Computed values

Calculations on Rb2NaAgTiSe4 in C222 with r²SCAN+D3(BJ) yield an electron effective mass of 1.35 m_e.